First-principles data

r2SCAN+D3(BJ)-ATM predicts that ZrCu2S3 (space group C2/m) (remark: doubtful) has a harmonic mean of the directional hole effective masses of 1.043 m₀.
r2SCAN+rVV10 gives Sb2S3 (space group P21/m) a harmonic mean of the directional hole effective masses of 0.279 m₀.
r2SCAN+rVV10 predicts that BiAl2SbO8 (space group Cmmm) has a harmonic mean of the directional hole effective masses of 1.335 m₀.
r2SCAN+D3(BJ) gives Sn4ZrS2Se8 (space group Cm) a harmonic mean of the directional hole effective masses of 0.372 m₀.
r2SCAN predicts that Cu2SiSeTe2 (space group Cmc21) has a harmonic mean of the directional hole effective masses of 0.520 m₀.
LDA gives BaSb2AlGaO7 (space group R3) a harmonic mean of the directional hole effective masses of 1.614 m₀.
LDA gives MgCs2Br2Cl2 (space group I4/mmm) a harmonic mean of the directional hole effective masses of 1.503 m₀, a shear modulus (VRH average) of 9.10 GPa, a VRH Young's modulus of 24.41 GPa, a C11 of 47.25 GPa, a C12 of 19.53 GPa and a C13 of 12.70 GPa.
PBEsol predicts that CaRbCsH4 (space group Cmcm) has a harmonic mean of the directional hole effective masses of 1.089 m₀ and a Cs2CaH4–Rb2CaH4 mixing energy (I4/mmm endmembers as reference) of 2.705 meV/atom.
PBEsol predicts that In2Na2AsP (space group P-1) has a harmonic mean of the directional hole effective masses of 0.441 m₀, a shear modulus (VRH average) of 14.38 GPa, a VRH Young's modulus of 37.54 GPa, an ω_max(Γ) of the simulation cell of 272.6 cm-1, a NaInP–NaInAs mixing energy (C2/m endmembers as reference) of 0.813 meV/atom and a VRH Poisson's ratio of 0.306.
LDA gives MnS6F2 (space group C2/m) (remark: not the ground state; doubtful) a harmonic mean of the directional hole effective masses of 3.278 m₀.
rSCAN gives a two-dimensional (2D) nanosheet of In2Ca2S5 (space group P-3m1) (1 monolayer) a harmonic mean of the directional hole effective masses of 0.530 m₀.
PBEsol predicts that Na2TlPO4 (space group I-42m) (remark: doubtful) has a harmonic mean of the directional hole effective masses of 0.861 m₀.
SG4 gives MgCa5Te6 (space group C2/m) a harmonic mean of the directional hole effective masses of 0.304 m₀.
EV93 predicts that a two-dimensional (2D) nanosheet of TlBeSbCl6 (space group P3) (1 monolayer) has a harmonic mean of the directional hole effective masses of 2.953 m₀.
WC predicts that Mg8S6TeSe (space group I-42m) has a harmonic mean of the directional hole effective masses of 0.809 m₀.
PBEsol predicts that Rb2NiH4 (space group I4/mmm) (remark: doubtful) has a harmonic mean of the directional hole effective masses of 8.963 m₀.
PBEsol gives TaNa2RbSe4 (space group I-42m) a harmonic mean of the directional hole effective masses of 1.016 m₀, a C11 of 39.77 GPa, a C12 of 15.35 GPa, a C13 of 11.48 GPa and a C33 of 21.80 GPa.
r2SCAN+rVV10 predicts that PtSe2Br2 (space group C2/m) has a harmonic mean of the directional hole effective masses of 0.784 m₀.
r2SCAN gives Ca3SbBr3 (space group Pm-3m) a harmonic mean of the directional hole effective masses of 0.371 m₀ and a median optical transition energy E_med of 5.597 eV.
MVS predicts that TaNaOCl4 (space group C2/m) (remark: doubtful) has a harmonic mean of the directional hole effective masses of 1.749 m₀.
r2SCAN gives ZrTeHI (space group R3m) a harmonic mean of the directional hole effective masses of 0.668 m₀.
r2SCAN+rVV10 gives SnPbSTe (space group Cm) a harmonic mean of the directional hole effective masses of 0.153 m₀.
r2SCAN predicts that HgSbTeI (space group Cm) has a harmonic mean of the directional hole effective masses of 0.400 m₀.
r2SCAN gives Ag2Ba2S2Se (space group C2/m) a harmonic mean of the directional hole effective masses of 0.864 m₀.